Simulation summary

[HSE06 with spin-orbit coupling, spins along c] KPb12MoS14 in R-3, spins: c: HSE06+SOC band gap = 0.74 eV, signed inversion gap at the HSE06 level (positive if normal, negative if inverted) = 0.76 eV